Calculated properties

| compound | space group | theory | calculated band gap by G0W0, before the exciton [eV] |
|---|---|---|---|
| phenakite-type Li2BeF4 | - | G0W0 from r2SCAN, before the exciton | 13.29 |
| hexagonal perovskite Ba5Ta4O15 | - | G0W0 from r2SCAN, before the exciton | 5.09 |
| rubidium gallium bromide RbGaBr4 | I4_1/a, #88 | G0W0 from r2SCAN, before the exciton | 6.13 |
| KMgBr3 | Pnma | G0W0 from r2SCAN, before the exciton | 6.37 |